Simulation summary

## RbLiCuAs [P21/m]
DSH results
calculated energy gap: 1.82 eV

## Y2CuAgO4 [P-6m2]
DFT (PBEsol) results
formation energy: -2.40 eV/atom